rev-vdW-DF2 run on H-elimination step cyclo[C(CH₂CH₃)CH₂CH₂CH₂CH]* → cyclo[C(CH₂CH₃)CH₂CH₂CHCH]* + H* on a NiSi(111) slab with Ni/Si termination finished: C–H distance in the transition state, breaking bond = 1.77 angstrom, rigid-slab imaginary frequency at the first-order saddle point, given as a positive number = 406 cm^-1, Q_ads^TS (Bader, net) = -1.13 e, ZPE difference between transition state and initial state = -0.18 eV
HSE06-D3(BJ)//r²SCAN+rVV10 run on fivefold site of ScF₃(100), reaction ScBr* + F* + SiBr4(g) → ScBr2* + SiFBr3(g) at a top Sc atom (originally bonded to 5 F), lateral cell area of 1.62 nm² (remark: not checked against measurements; a state may be metastable) finished: reaction energy of ligand uptake = -0.39 eV
scalar-relativistic ωB97M-V run on an isolated pair of neutral Li and Ca atoms, lowest electronic state found, head-on collision, by centre-of-mass energy (remark: not checked against measurements) finished: r_min at 1000 eV = 0.2482 angstrom, r_min at 3000 eV = 0.1319 angstrom
rev-vdW-DF2 run on SiF adsorbed on Si/Ti-terminated Ti5Si3(0001) (remark: this method missed its lab check; the program warned about an electronic state) finished: formation energy referenced to gas-phase HF, SiH₄ and H₂ = -1.82 eV
transition-state theory on rev-vdW-DF2//r²SCAN+rVV10 run on a-HfO₂ with a surface OH coverage of 6.7 per nm², HfI4 adsorbed on a full inhibitor layer of butylphosphonic acid (bound by BuPO3H2 + OH* → PC4H10O3* + H2O; 3.3 per nm²), lateral cell area 1.19 nm², under 10 Pa of gas (remark: not checked against measurements; one patch of a glass that a learned potential made; with estimated vibrations) finished: log10 of the fractional coverage of physisorbed or chemisorbed intact molecules in equilibrium with the gas at 250 °C, not counting reactions = -9.8
RPBE ΔSCF on r²SCAN+rVV10 geometries run on bare Ru(0001), Cl atom (in Cl3W; bonded to W, and to Ru of the surface) of the adsorbed product of the step WCl4* → WCl3* + Cl* (earlier: WCl5 dissociates at its bond to Cl), coverage 0.99 per nm² (remark: its lab check passed, but had no case like this; the product may have lower forms) finished: Cl 2p3/2 core-level binding energy (CLBE, Fermi-level reference, aligned to one measured peak) = 199.00 eV
LDA run on antipolar orthorhombic HfO₂ (Pbca) with 6.25 cat.% La, 6.25 cat.% Al and charge-compensating oxygen vacancies (3.12% of O sites), fully relaxed Hf₂₈La₂Al₂O₆₂ supercell, one special quasi-random structure (remark: not checked against measurements; the polar phase is strongly distorted) finished: energy difference from the polar Pca2_1 phase, E − E(Pca2_1) = -9.5 meV per formula unit
transition-state theory on rev-vdW-DF2//r²SCAN+rVV10 run on clean Mo(110), Mo(CO)6 adsorbed on a full inhibitor layer of C6H6 (bound by C6H6 → C6H5* + ½ H2; 2.6 per nm²), less one molecule per cell,, lateral cell area: 1.54 nm² (remark: not checked against measurements; the adsorbed molecule has taken so much charge that it has all but reacted; with estimated vibrations) finished: activation energy of non-dissociative desorption at 250 °C (Arrhenius) = 4.32 eV, common logarithm of k_des in s⁻¹ for the molecularly adsorbed species leaving intact at 150 °C = -32.3, common logarithm of k_des in s⁻¹ for the molecularly adsorbed species leaving intact at 250 °C = -22.5, common logarithm of k_des in s⁻¹ for the molecularly adsorbed species leaving intact at 350 °C = -15.8
scalar-relativistic r²SCAN run on isolated neutral Zn–Ga diatomic system, lowest electronic state found, classical scattering, repulsive part of the potential, Ga projectile on a stationary Zn target, lab-frame energy (remark: not checked against measurements) finished: Sn(E = 207 eV) = 373 eV Å², Sn(E = 620 eV) = 715 eV Å², Sn(E = 2066 eV) = 1290 eV Å², Sn(E = 6199 eV) = 1950 eV Å²
ωB97X-D3(BJ) run on transition state of the gas-phase abstraction Rh(acac)(cod) + H → Rh(CH3C(O)CHC(CH2)O)(cod) + H2, doublet path; acac: acetylacetonate, cod: 1,5-cyclooctadiene finished: magnitude of the imaginary wavenumber = 1482 cm^-1, net Hirshfeld charge on the first reactant moiety = 0.01 e, net spin population on the first reactant fragment = 0.55
HSE06-D3(BJ)//r²SCAN+rVV10 run on hydroxylated α-Al₂O₃ substrate, (0001) face, bridging OH site density 15.3 nm⁻², reaction O-H* + O-MoF5* → (O)2MoF4* + HF (later ligand exchange; following O-H* + MoF6 → O-MoF5* + HF; the grafted Mo is bonded to one O of the surface), 1.37 nm² slab cell (remark: not checked against measurements) finished: reaction energy to the separated products = 1.10 eV, reaction energy to separated products at the most favorable site found = 0.59 eV, ΔEr to the adsorbed product state, prior to desorption = 0.47 eV, desorption energy of the volatile product = 0.62 eV
HSE06 on r²SCAN geometries run on am-InGaZnO₄, O atom (neighbours Ga at 1.84 Å (which has 4 O), Zn at 1.88 Å (4 O), In at 2.16 Å (6 O); 2.37 Å from the defect) at interstitial H (charge 0; as H on metal; nearest metals Zn at 2.0 Å, Ga at 2.3 Å, Ga at 2.5 Å, Zn at 2.6 Å and Zn at 2.7 Å) (remark: a learned potential made the glass; the structure isn't a minimum in HSE06; this form is never the stable one in HSE06) finished: site-projected s spin magnetisation (PAW sphere) = 0.004 electrons, p spin population ρp inside the atom's PAW sphere = 0.094 electrons
scalar-relativistic PBE0 run on isolated neutral I–Pt diatomic system, state: lowest found, energy reference: free atoms (remark: not checked against measurements) finished: interaction energy at a separation of 0.4 Å = 8798.2 eV, interaction energy at a separation of 0.45 Å = 6132.8 eV, interaction energy at a separation of 0.5 Å = 4430.2 eV, interaction energy at a separation of 0.6 Å = 2477.7 eV, interaction energy at a separation of 0.7 Å = 1431.7 eV, interaction energy at a separation of 0.8 Å = 853.8 eV
transition-state theory on HSE06-D3(BJ)//r²SCAN+rVV10 run on Cu₂O(100) with a bridging OH density of 5.6 nm⁻², as a model of the native oxide on Cu, reaction Hf(NMe2)4 → Hf(NMe2)3* + NMe2* (Hf(NMe2)4 = tetrakis(dimethylamido)hafnium) at a full inhibitor layer of ethanol (bound by EtOH + OH* → C2H5O* + H2O; 5.6 per nm²), lateral cell area 1.43 nm², under 10 Pa of gas (remark: not checked against measurements; a surface atom is drawn up, over an unknown barrier; from a constrained structure, not a true saddle; the final products' energy is unknown; with estimated vibrations) finished: log10 of the net rate per site in s⁻¹ at 150 °C, for this reaction in the absence of competing ones = -55.2, log10 of the net rate per site in s⁻¹ at 250 °C, for this reaction in the absence of competing ones = -45.7, log10 of the net rate per site in s⁻¹ at 350 °C, for this reaction in the absence of competing ones = -39.2
RPBE//r²SCAN+rVV10 run on Si0.5Ge0.5(100)-(2×1), with one F on each dimer atom, etch step (*Ge)(*Si)SiF2 + F(g) → (*Ge)SiF3 + *Si• (F• breaking the Si-Si back bond; once the site has reacted with 1 F2), at a site where one Si atom starts bonded to F at 1.59, F at 1.59, Si at 2.34, Ge at 2.38 Å, 1.22 nm² cell (remark: not checked against measurements; one random arrangement of the alloy; the path was followed in a higher electronic state) finished: reaction energy relative to the separated reactants = -3.65 eV
r²SCAN+rVV10//rev-vdW-DF2 run on reaction AlH(Me-amd)* → Al(Me-amd)* + H* on Al-terminated RuAl(100), Me-amd: N,N'-dimethylacetamidinate (remark: the same calculation in rev-vdW-DF2 missed its lab check) finished: ETS − EIS, with the adsorbed reactant as initial state = 1.05 eV
HISS run on HfZrO₄ (#7), Pt at the Hf position, spin-polarized, total moment 1 μB at charge state +1 and 0 μB at charge state 0 (remark: the host also self-traps holes; such values missed their lab check) finished: Eem^vert (h⁺ capture, initial q = 0) = 0.32 eV, E_abs for hole photoemission to the valence band from q = +1 (vertical) = 2.62 eV
rev-vdW-DF2//r²SCAN+rVV10 run on (111) surface of cubic bixbyite Y₂O₃, initially clean, following adsorption of 3.1 HCl nm⁻², lateral cell area of 1.94 nm² (remark: a rebuilt layer, which a real surface needn't reach) finished: vacuum level shift relative to the unmodified surface, referenced to the electrostatic potential deep in the slab = 0.15 eV
PBEsol + Boltzmann transport with a constant relaxation time run on LaPd₂Si₂ (#139), geometry optimized at the r²SCAN level (remark: the same calculation in r2SCAN missed its lab check on Hall coefficients for a constant mean free path) finished: ordinary low-field Hall coefficient RH for B ∥ a at 295 K (negative for electrons) = 1.47 ×10⁻¹⁰ m³/C, ordinary weak-field Hall coefficient at 295 K with the field along the c axis (negative for electron-like carriers) = -2.24 ×10⁻¹⁰ m³/C, orientation-averaged normal Hall coefficient at 295 K (low field, negative for n-type conduction) = 0.236 ×10⁻¹⁰ m³/C
r2SCAN run on diamond cubic Si (Fd-3m), Zn on Si's site next to interstitial Fe, net spin 4 μB at charge 0 and 3 μB at charge -1 (remark: this method missed its lab check) finished: (0/-1) level relative to the valence band maximum = 0.49 eV, (0/-1) level's depth below the conduction band minimum = 0.28 eV
HSE06 run on wurtzite-structure GaN containing 16.7 at.% beryllium and 16.7 at.% zirconium relative to total cations, fully relaxed Ga₃₂Be₈Zr₈N₄₈ supercell, one special quasi-random structure (remark: not checked against measurements) finished: kt^2 = 8.9 %
r²SCAN+rVV10 run on freestanding anatase-phase (I41/amd) TiO₂ nanosheet with (110) faces and 12 cation layers, surface loading of 1 H₂O for every 25 Å² of each face (remark: not checked against measurements) finished: mean Bader charge of the cations in cation layer 1, counted inward from the surface and averaged over the two faces = 2.31 e, mean Bader charge of the cations in cation layer 2, counted inward from the surface and averaged over the two faces = 2.33 e, mean Bader charge of the cations in cation layer 3, counted inward from the surface and averaged over the two faces = 2.36 e, mean Bader charge of the cations in cation layer 4, counted inward from the surface and averaged over the two faces = 2.35 e, mean Bader charge of the cations in cation layer 5, counted inward from the surface and averaged over the two faces = 2.36 e, mean Bader charge of the cations in cation layer 6, counted inward from the surface and averaged over the two faces = 2.36 e
transition-state theory on optB88-vdW//r²SCAN+rVV10 run on clean Cu(111), reaction C3H7Cl2Si* + H2O → C3H8Cl2Si + OH* at a full inhibitor layer of trichloro(propyl)silane (bound by Si(nPr)Cl3 → SiC3H7Cl2* + Cl*; 2.0 per nm²), lateral cell area 1.48 nm², under 10 Pa of gas (remark: r2SCAN+rVV10 missed its lab check on layers' densities and losses) finished: log10 of the backward rate constant (s⁻¹) at 250 °C = 4.7, Arrhenius activation energy for product desorption into the gas phase at 250 °C = 0.81 eV, common logarithm of k_des in s⁻¹ for the volatile product at 250 °C = 9.1, decadic logarithm of the reaction probability per incident molecule at 250 °C = -11.3
r2SCAN run on wurtzite AlN with 16.7% B on the cation sublattice, fully relaxed Al₄₀B₈N₄₈ supercell, one special quasi-random structure finished: clamped static relative permittivity perpendicular to the c axis = 8.73, κ33 (static, fixed strain) = 10.12
r²SCAN on r²SCAN+rVV10 geometries run on low-cristobalite SiO₂ (101) facet terminated by single silanols at 4.9/nm², N atom (in C12H29HfN3; bonded to 2 C and Hf; N-C 1.46 Å, N-Hf 2.02 Å; one of 2 alike) of the adsorbed product of the step O-Hf(NEt2)3* + H → O-Hf(NEt2)2(NEtCHMe)* + H2 (earlier: Hf(NEt2)4 binds at O-H and loses NEt2 as HNEt2), at a coverage of 0.61/nm² (remark: the product may have lower forms) finished: Q_Bader of N (ground state) = -1.27 e, Bader atomic charge q(N) in the core-hole final state, hole charge counted = -1.20 e, core-hole-induced increase in the adsorbate's Bader electron count (overestimates CT) = 0.12, difference between the highest and lowest initial-state N 1s shifts of like atoms = 0.31 eV
PBEsol run on ZrSi (Cmcm), randomly placed Si atoms on Zr sites, 6.2 per 100 lattice sites, or 12% of the Zr sites (remark: many defects may have changed form on relaxing; not fully relaxed) finished: root-mean-square displacement of atoms from their ideal lattice positions = 0.24 angstrom, largest principal strain against the perfect crystal at equal volume (in any cell, uncertain by up to 2 points) = 1.1 %
ωB97M-V//ωB97X-D3(BJ) run on gas-phase ion-pair formation e⁻ + Ta(NtBu)(NMe2)2 → Ta(NMe2)2⁺ + NtBu⁻ + e⁻ (remark: not checked against measurements; a ground state's spin is unsure; spin-contaminated) finished: thermodynamic threshold (T = 0 K) = 11.32 eV
PBEsol with a finer k-mesh on r²SCAN+rVV10 geometries run on a shorted capacitor of wurtzite Al0.67Sc0.33N (0001) between Zr-ended ZrN(111) electrodes, 8 cation planes thick, ordered alloy with zigzag chains of the rarer cation, rock-salt ZrN strained to fit the film, abrupt single-domain model (remark: the same calculation in HSE06 missed its lab check; a band edge may be pinned at the Fermi level) finished: n-type SBH (polarization away from the interface) = 0.58 eV, n-type SBH (polarization into the interface) = 0.20 eV, p-type SBH (polarization away from the interface) = 2.13 eV, depth of the valence-band maximum below the electrode Fermi level (P toward the interface) = 2.51 eV
r²SCAN+rVV10 run on substrate-free film of 16 cation layers cut parallel to (112̄0) from a wurtzite-type AlN crystal (P63mc), bare surfaces (remark: not checked against measurements) finished: surface excess stress parallel to the cell edge of length 4.97 Å (positive values indicate tension) = -0.77 N/m, surface stress component perpendicular to the 4.97 Å axis (positive in tension) = -0.76 N/m, abs. shear surface stress (along the 4.97 Å cell axis) = 0.00 N/m
r²SCAN-D4//ωB97X-D3(BJ) run on reaction of B(CH₃)₃ with HCl to form BCl(CH₃)₂ and CH₄ in the gas phase finished: ΔH of reaction at 298 K = -101.5 kJ/mol
RPBE//rev-vdW-DF2 run on surface reaction CoH(PF₃)₄_ads → CoH(PF₃)₃_ads + PF₃_ads on CoSi₂(111), Si termination (remark: this method puts whole depositions too far uphill) finished: surface reaction energy ΔE, each adsorbate in its own cell = -0.60 eV
r²SCAN+rVV10 run on 10-cation-layer free-standing (110) slab of NaCl-type MgO (Fm-3m), 2×2 slab model with a 50 Å² cross section, 2 HCl added to each of its two faces (remark: not checked against measurements) finished: mean Bader charge of the cations in cation layer 1, counted inward from the surface and averaged over the two faces = 1.66 e, mean Bader charge of the cations in cation layer 2, counted inward from the surface and averaged over the two faces = 1.67 e, mean Bader charge of the cations in cation layer 3, counted inward from the surface and averaged over the two faces = 1.67 e, mean Bader charge of the cations in cation layer 4, counted inward from the surface and averaged over the two faces = 1.67 e, mean Bader charge of the cations in cation layer 5, counted inward from the surface and averaged over the two faces = 1.67 e